Computed values

Calculations on the neutral point defect V_Ir in LaIrCu (space group C2/m) (36-site supercell, all Δμ = 0 relative to the elemental phases) with BLYP (remark: doubtful: it includes the strain energy of another functional's geometry) yield an energy of formation of 1.88 eV.

Calculations on the neutral point defect V_Pd in Y₂RhPd (space group P4/mmm) (supercell of 32 atoms) with HSE03 yield a DOS near EF (about ±0.4 eV) of 0.512 states/eV per atom.

With mBEEF, we obtain for the neutral point defect V_Ir in IrWO₅ (space group Amm2) (supercell of 28 atoms) a DOS near EF (about ±0.4 eV) of 0.258 states/eV per atom.

Calculations on a neutral Ta vacancy (next to 8 Ta) in Ti2Ta5Nb (space group I4/mmm) (32-atom cell, from the pure elements) with HSE06 hybrid DFT (remark: doubtful: it includes the strain energy of another functional's geometry) yield an energy of formation of 2.50 eV.

With r2SCAN+SOC, we obtain for the point defect Ag_Pd in MgPd₃Au₃ (space group P6₃/m) (substitution level 1/12) a DOS near EF (about ±0.4 eV) of 0.319 states/eV per atom.

Calculations on the neutral point defect P_Ga (site 2 of 4) in Ga₄Al₄P₅As₃ (space group Pmm2) (supercell of 32 atoms) with HSE06 hybrid DFT yield a calculated occupied-unoccupied gap of 0.000 eV and a maximum spin magnetic moment on a single atom of 0.000 Bohr magnetons.

Calculations on the point defect K_Sr in Sr₂Pt₄GaAl₃ (space group C222) (substitution level 1/6) with r2SCAN meta-GGA yield a substitution energy E_sub of 1.90 eV.

With DFT-LDA, we obtain for the neutral point defect Vac_Br (next to 3 V) in V₂MnBr₆ (space group C2/m) (supercell of 27 atoms) (remark: not the ground state; doubtful: the moment doesn't fit the electron count, so bands are partly filled on this k-mesh) a total spin magnetic moment of the cell of 33.83 Bohr magnetons and a maximum spin magnetic moment on a single atom of 4.595 Bohr magnetons.

With GGA-PBEsol, we obtain for CuI₂Br (space group P2₁/m) a Debye temperature ΘD from the average sound velocity of 139.5 K.

Calculations on the neutral point defect V_Te in Ba₂SeTe (space group P4/mmm) (supercell of 32 atoms) with r2SCAN meta-GGA (remark: doubtful) yield a total spin magnetic moment of the cell of 0.217 Bohr magnetons and a maximum spin magnetic moment on a single atom of 0.006 Bohr magnetons.

Calculations on the (101̄0) surface plane of MgIrGe (space group P6̄2m) (slab thickness = 11.4 Å) with GGA-PBEsol yield a surface energy of 1.72 J/m^2.

Calculations on CaCu₄Zn₂ (space group I4/mmm) with r2SCAN meta-GGA yield a formation energy of -0.13 eV/atom.

Calculations on the point defect In_Sn in BaSnO₃ (space group P4/mmm) (doped with 16.7% indium and biaxially strained by -3% in the (001) plane) with GGA-PBEsol yield a lattice parameter along the a axis of 4.001 Å, a cell length c of 4.254 Å, an average bond length at the dopant site (6 nearest neighbors) of 2.100 Å and a ΔV_atom/V_atom of 1.130 %.

With GGA-PBEsol, we obtain for Rb2CaSn (space group Cmcm) an atomic volume of 49.5 A^3/atom.

Calculations on the (010) surface plane of HfTiNi₂ (space group P2₁/m) (slab thickness = 9.9 Å) with r2SCAN meta-GGA yield a mean nearest-neighbour (NN) spacing of 2.458 Å, a slab thickness d between the centres of the outermost atoms of 7.895 Å and a minimum distance between any two atoms of 2.382 Å.

With HSE06 hybrid DFT, we obtain for the point defect In_Sb in Zr₆RhSb₂ (space group P31m) (substitution level 1/6) (remark: doubtful: it includes the strain energy of another functional's geometry) a substitution energy E_sub of 1.73 eV.

Calculations on the neutral point defect V_P in Ga₆P₂As₃Sb (space group Pmm2) (supercell of 24 atoms) with DFT-LDA (remark: doubtful) yield a total spin magnetic moment of the cell of 0.182 Bohr magnetons and a maximum spin magnetic moment on a single atom of 0.037 Bohr magnetons.

With r2SCAN+rVV10, we obtain for the neutral point defect V_Te (6-fold site) in a sheet of Bi₂Sb₂S₃Te₃ (supercell of 20 atoms) an ionization potential of 4.76 eV.

Calculations on MgCd₇Ga (space group Fmm2) with HSE06 hybrid DFT yield an atomic volume of 21.7 A^3/atom.

Calculations on MgAu2F8 (space group C2/m) with PET-MAD-S 1.6+D3(BJ) (machine-learned potential) (remark: without LO-TO splitting) yield a maximum zone-center phonon frequency (no LO-TO splitting) of 607 cm-1.

With GGA-PBEsol, we obtain for the point defect Sn_Si in Fe₅Si (space group P3̄m1) (substitution level 1/6) a total spin magnetic moment of the cell of 57.44 Bohr magnetons and a maximum spin magnetic moment on a single atom of 2.396 Bohr magnetons.

Calculations on the neutral point defect V_Al (site 3 of 3) in TiRh₆Al₅ (space group Cmmm) (supercell of 36 atoms) with GGA-PBEsol yield a DOS near EF (about ±0.4 eV) of 0.320 states/eV per atom.

With GGA-PBEsol, we obtain for Ba₃La₃AsP₂Se₃ (space group Cm) a compression modulus of 54 GPa.

With HISS, we obtain for the point defect Ti_V in Ca₃V₂O₈ (space group C2/m) (substitution level 1/8) (remark: doubtful) a calculated largest energy gap near the Fermi level of 3.275 eV. As measured, undoped Ca3V2O8 (R3c) has an optical gap of 3.5 eV (fundamental absorption boundary, optical absorption).

With GGA-PBEsol, we obtain for the (110) surface plane of Ru₂CoCuAl₄ (space group P4mm) (slab thickness = 6.3 Å) a DOS near EF (about ±0.2 eV) of 0.723 states/eV per atom, a spin polarization near EF of -7.27 % and a maximum spin magnetic moment on a single atom of 0.214 Bohr magnetons.

Calculations on CsZnAgS2 (space group Cmme) with HSE06 hybrid DFT yield a median energy of optical excitations of 7.097 eV.

With GGA-PBEsol, we obtain for ε-FeSi (space group P213) a lattice parameter along the a axis of 4.403 Å. As measured, it has a = 4.49 Å (cubic).

Calculations on In5Ga3TeSe7 (space group Pm) with HSE06+D3(BJ) yield a calculated largest energy gap near the Fermi level of 1.281 eV and a calculated occupied-unoccupied gap of 1.281 eV.

With GGA-PBEsol, we obtain for HfNi7As2 (space group I4/mmm) a DOS near EF (about ±0.4 eV) of 0.483 states/eV per atom.

Calculations on CsRbK2Na4Se4 (space group I4mm) with vdW-DF3-opt2 yield an electron effective mass m* of 0.24 m0.

Calculations on a 2D sheet of SnBiSbTe₄ with MS1 yield an ionization potential of 5.02 eV.

Calculations on the point defect Sb_Sn (site 1 of 4) in Ba₂Ga₃Sn₅ (space group C222) (substitution level 1/15) with r2SCAN meta-GGA yield a substitution energy E_sub of -0.26 eV.